Compound; Symmetry; Case; experiment; Method; Remark; Result
W2N; P63/mmc; -; -; PET-MAD-S 1.6 (machine-learned potential); without LO-TO splitting; highest zone-center phonon 527 cm⁻¹
AuCu3-type Tl3Y; -; -; band gap 0 eV (L1_2, a metal, no gap); HSEsol; -; calculated band gap 0.00 eV
Mg3Sb2; P-3m1; +0.5% uniaxial strain along [0001]; unstrained Mg3Sb2 (P-3m1): band gap 0.82 eV (0 K); TASK; -; calculated band gap 1.48 eV
AgBa2LiP2; No. 187; -; -; r2SCAN; -; volume 25.8 Å³ per atom